Simulation summary

Within LDA, hexagonal Al3 Ni2 Pd1 Y3 (space group P-6) is found to have a density of states within about 0.4 eV of the Fermi level of 0.677 states/eV per atom and an energy of mixing from YNiAl and YPdAl in the P-62m structure of -5.933 meV/atom. Within r2SCAN+D4, a sheet of brucite MgH2O2 (space group P-3m1) (3 layers) is found to have an ionization potential of 4.74 eV. rhombohedral In1 O6 Ti3 (space group R3) was studied in PBEsol, where its formation energy equals -2.57 eV per atom. Within PBE, cubic H3 Mg1 Tl1 (space group Pm-3m) is found to have a calculated widest gap near the Fermi level of 0.931 eV and a calculated gap between filled and empty levels of 0.931 eV. Within LAK, a neutral Al vacancy (VAl) (site 1 of 2) in orthorhombic Al4 Nb3 O16 Ta1 (space group Immm) (24 atoms/cell) is found to have a net spin moment of the cell of 3 μB and a largest spin moment on one atom of 0.443 μB. The (11-20) surface of InPb (space group R-3m) (14.0 Å film) was studied in PBE, where its surface energy equals 0.34 J/m². A neutral In-on-Ga antisite (site 2 of 2) in InGa2P3 (space group P63mc) (36-atom cell, from the pure elements) was studied in AM05 (remark: doubtful: it includes the strain energy of another functional's geometry), where its formation energy equals 0.33 eV. A neutral Cu vacancy (VCu) in rhombohedral Cl1 Cu3 S3 Te1 (space group R3m) (vs. pure elements, 32 atoms/cell) was studied in PET-OMat-S (machine-learned potential), where its formation energy equals 0.35 eV.